Computed values

At the PBEsol on r2SCAN+rVV10 geometries level, a freestanding ZrO2 membrane with (001) faces and 6 cation layers, derived from the polar oIII polymorph (Pca2_1) (polar c axis, 1×2 cell, 2 OH⁻ on the P+ face and 2 H⁺ on the P− face, 2 Gd_Zr + 1 V_O per 53 Å² cell, Gd in the outermost cation layer of the P+ face) (remark: the same calculation in r2SCAN+rVV10 missed its lab check; includes a lasting rearrangement of the host; the doped film is only metastable with the dopants in the middle; includes a rearrangement of a face with the dopants in the middle) shows a segregation energy relative to the film center (negative if favorable) of -0.150 eV per Gd.